Calculated properties

Al3Sb2As (11-20) surface (P3m1, #156), d_slab = 8.6 Å by HSE06@PBE => calculated band gap 1.4 eV
tetragonal gamma-LiAlO2 (0 0 1) surface, d_slab = 7.8 Å by GGA-PBEsol => surface energy 1.7 J/m²
CaMg7Si4 (P-43m) by GGA-PBE => density 1.980 g/cm³, mean distance to the nearest neighbour 2.779 Å, lattice constant a 6.467 Å, mean distance from Mg to its 4 nearest neighbours 2.792 Å, mean distance from Ca to its 4 nearest neighbours 2.864 Å
La2YLuO6 (11-20) surface (P3m1, #156), d_slab = 3.8 Å by MACE-MPA-0 (machine-learned potential) => surface energy 1.0 J/m²